Calculated properties

1. Co (P63/mmc), free-standing 3.96 nm thick (0001) film, 20 atomic layers: RPBE on rescaled PBEsol geometries (remark: not checked against measurements) excess energy with respect to bulk at 0 K 0.064 eV atom⁻¹, excess energy per unit nominal surface area at 0 K 1.87 J/m2
2. Pd2Al3 (P-3m1), free-standing 0.44 nm diameter [10-10] nanowire, 7 atoms per repeat, as Al4Pd3: DFT-r2SCAN (remark: not checked against measurements; partly reconstructed from the ideal cut; magnetic here, unlike the bulk, perhaps spuriously) E − E_bulk per atom (0 K, μ of excess atoms set to that of metallic Pd) 1.417 eV atom⁻¹, excess energy normalised by nominal surface area (T = 0 K, extra atoms referred to palladium metal) 1.57 J/m2
3. Al3Zr (I4/mmm), free-standing 0.94 nm diameter [100] nanowire, D023 structure, 16 atoms per repeat, as Al12Zr4: PBEsol on rescaled r²SCAN geometries (remark: not checked against measurements) excess energy with respect to bulk at 0 K 0.937 eV atom⁻¹, excess energy per unit nominal surface area at 0 K 2.05 J/m2
4. moly disilicide (I4/mmm), isolated [110] wire in vacuum, 2 nm in diameter,, 106-atom Mo36Si70 repeat unit: PBEsol on rescaled r²SCAN geometries (remark: not checked against measurements) E − E_bulk per atom (0 K, μ of excess atoms set to that of metallic Mo) 0.441 eV atom⁻¹, excess energy normalised by nominal surface area (T = 0 K, extra atoms referred to molybdenum metal) 2.65 J/m2
5. PdSi (Pnma), free-standing 1.23 nm thick (001) film, 16 atomic layers, both faces Si-terminated and cut 0.73 Å above the next Pd layer: DFT-r2SCAN (remark: not checked against measurements) excess energy with respect to bulk at 0 K 0.255 eV atom⁻¹, excess energy per unit nominal surface area at 0 K 1.69 J/m2
6. Ni2Al3 (P-3m1), isolated [2-1-10] wire in vacuum, 0.46 nm in diameter,, 5-atom Al3Ni2 repeat unit: PBEsol on rescaled r²SCAN geometries (remark: not checked against measurements) excess energy with respect to bulk at 0 K 1.567 eV atom⁻¹, excess energy per unit nominal surface area at 0 K 2.16 J/m2